CaCuIn4 [Cmcm] was studied in r²SCAN, where its bulk elastic modulus equals 55 GPa. CsHf2Br9 [P2/c, no. 13] was studied in r²SCAN+rVV10, where its bulk elastic modulus equals 13 GPa. NaSr3RhO6 [R-3c] was studied in r²SCAN, where its bulk elastic modulus equals 103 GPa. Ag3Al4 [R-3m, no. 166] was studied in r²SCAN, where its bulk elastic modulus equals 100 GPa. MgAl2O4 [R3m, no. 160] was studied in r²SCAN, where its bulk elastic modulus equals 200 GPa. As measured, MgAl2O4 (spinel, Fd-3m) has a bulk modulus of 197.9 GPa (298 K, adiabatic). Within r²SCAN, Sr2CrPd3As4 [P-4m2, no. 115] is found to have a bulk elastic modulus of 87 GPa. Within r²SCAN, Ta2Nb3Ru [Cmmm, no. 65] is found to have a bulk elastic modulus of 211 GPa. ThIrAl [P-62m, no. 189] was studied in r²SCAN, where its bulk elastic modulus equals 138 GPa.